DFT results

Within B3LYP, Ruddlesden-Popper TiSr2O4 (-0.75% biaxial strain in the (100) plane) is found to have a theoretical smallest direct gap of 3.971 eV.
HgCd2S2Se (P3m1) was studied in HSE06@PBE, where its theoretical smallest direct gap equals 0.909 eV.